B1 yttrium nitride, +1.5% uniaxial strain along [001], other dimensions held by DFT (r2SCAN) -> energy relative to the unstrained cell 3.244 meV/atom, uniaxial stress, positive in tension 4.589 GPa